First-principles data

Formula & Space group & Case & Functional & r2SCAN-calculated hydrogen adsorption energy ΔE_H [eV] & r2SCAN-calculated chlorine adsorption energy ΔE_Cl [eV] & r²SCAN adsorption energy difference ΔE_H* − ΔE_Cl* [eV] \\
\hline
Mn$_{2}$B (dimanganese boride) & No. 2 & (001) slab, slab: large & DFT (r2SCAN) & -0.31 & -1.41 & 1.10 \\